Simulation summary

At the RPBE//r²SCAN+rVV10 level, the reaction O-H* + GeF4 → O-GeF3* + HF (first ligand exchange) on α-cristobalite SiO2(101) with 4.9 single silanols per nm² (1.63 nm² cell) (remark: not checked against measurements) shows a reactant adsorption energy (negative if bound) of 0.29 eV and a net energy change from isolated reactants to isolated products of 0.15 eV.